DFT results

Formula & Space group & System & Functional & Atomic volume [Å3/atom] \\
\hline
tetragonal NiAgCu2 & #123 & - & EAM (force field) & 13.3 \\
trigonal Nb2TiMoN4 & #164 & (1,1) superlattice & PW91 & 10.4 \\